Computed values

We ran r2SCAN+U on monoclinic F5 Fe4 O3 (#8) and found that its magnetic moment is 0.1 Bohr magnetons per atom. When rhombohedral Co1 Mo3 Zr2 (#166) is calculated with r2SCAN, the magnetic moment is 0.0 Bohr magnetons per atom.